Computed values

Crystal; Symmetry; Theory; Remark; E_f [eV per atom]
MnCo3Al2; P4/mmm; LDA; doubtful: it includes the strain energy of another functional's geometry; -0.40
triclinic S₂Se₂SnTi; P1̄; r2SCAN+D3(BJ); -; -0.90
Sc3RhCu2Al3; P-62m; PBEsol; -; -0.60
trigonal As₂BGa₂Sb; P3m1; r2SCAN; -; -0.05
tetragonal AgBr₂Cs; P4/nmm; r2SCAN; -; -1.36
orthorhombic Ag₄Al₈IrNi₂Pt; Fmm2; MACE-MPA-0 (machine-learned potential); -; -0.40
orthorhombic Cl₂In₃NbP₂; Fmm2; rev-vdW-DF2; -; -0.40
tetragonal Fe₅Si₄W; P4/mmm; r2SCAN+rVV10; -; -0.21